compound; symmetry; system; functional; V/N [Å³ per atom]
CuAu-ordered GaAlAs2; P-4m2; +1.5% uniaxial strain along [100]; DFT (LDA); 22.3